When an Al atom occupying a Zr lattice site neighboring a N atom occupying an O lattice site in monoclinic ZrO2 (space group P21/c) (charge +1, spin 1/2, on the O site with 3 Zr at a mean 2.09 Å, about C1 symmetry, nucleus: Zr with 7 O at 2.01 to 2.37 Å, 2.97 Å from the atom with the most spin) is calculated with PBEsol on HSE06 geometries (remark: this charge is never the stable one; the isotropic part is numerically unsure by about 3 MHz; the isotropic part lacks core polarization), the ⁹¹Zr isotropic hyperfine coupling constant is -6.48 MHz.